PBEsol gives AgYNa2IBr5 [No. 1] a formation energy from the elements of -1.51 eV/atom.
rMS-RPBEl gives WOBr2I2 [No. 12] (remark: doubtful: it includes the strain energy of another functional's geometry) a formation energy from the elements of -0.54 eV/atom.
optB88-vdW gives SnPt2Mg4Ge [No. 187] (remark: doubtful: it includes the strain energy of another functional's geometry) a formation energy from the elements of -0.54 eV/atom.
HSE06 gives In2WSbO8 [No. 65] a formation energy from the elements of -1.66 eV/atom.
RPA@r2SCAN predicts that AuTaTiC [No. 160] has a formation energy from the elements of -0.57 eV/atom.
SCAN predicts that Pd5CaSi [No. 123] (remark: doubtful: it includes the strain energy of another functional's geometry) has a formation energy from the elements of -0.67 eV/atom.
r2SCAN gives AgLi3Br3I [No. 8] a formation energy from the elements of -1.43 eV/atom.
rSCAN gives BaPt4Ga [F-43m] (remark: doubtful: it includes the strain energy of another functional's geometry) a formation energy from the elements of -0.50 eV/atom.
AM05 gives V2Rh3Ir3 [P-6m2] (remark: doubtful: it includes the strain energy of another functional's geometry) a formation energy from the elements of -0.46 eV/atom.
revTPSS predicts that Nb2RuAl3 [P63/mmc] (remark: doubtful: it includes the strain energy of another functional's geometry) has a formation energy from the elements of -0.47 eV/atom.
PBEsol predicts that MgKN3O6 [No. 146] has a formation energy from the elements of -0.98 eV/atom.
optB88-vdW predicts that Ni4TiSc [No. 216] has a formation energy from the elements of -0.44 eV/atom.
r2SCAN+SOC predicts that Ru2CaSrP2 [No. 74] (remark: doubtful: it includes the strain energy of another functional's geometry) has a formation energy from the elements of -0.94 eV/atom.
PBEsol gives Zr4O [Pm-3m] a formation energy from the elements of -1.18 eV/atom.
HSE06 predicts that Sn5PbS6 [No. 12] has a formation energy from the elements of -0.36 eV/atom.
optB86b-vdW gives VMg2N3 [No. 15] (remark: doubtful: it includes the strain energy of another functional's geometry) a formation energy from the elements of -1.13 eV/atom.
SCAN+rVV10 gives AlMoTi2 [No. 131] (remark: doubtful: it includes the strain energy of another functional's geometry) a formation energy from the elements of -0.22 eV/atom.
PET-OMAD-S (machine-learned potential) predicts that CdMg5S6 [No. 12] has a formation energy from the elements of -1.33 eV/atom.
PBEsol gives MgYCsSe3 [No. 63] a formation energy from the elements of -1.58 eV/atom.
LDA gives GaAlHgSe2 [No. 12] (remark: doubtful: it includes the strain energy of another functional's geometry) a formation energy from the elements of -0.42 eV/atom.
SCAN+rVV10 predicts that Zr3Ru [Immm] has a formation energy from the elements of -0.37 eV/atom.
AM05 gives ZrAuZn4 [P6/mmm] a formation energy from the elements of -0.27 eV/atom.
LDA predicts that Rh2PtIn [I4/mmm] has a formation energy from the elements of -0.21 eV/atom.
SevenNet-l3i5 (machine-learned potential) gives GaIrO4 [No. 109] a formation energy from the elements of -1.14 eV/atom.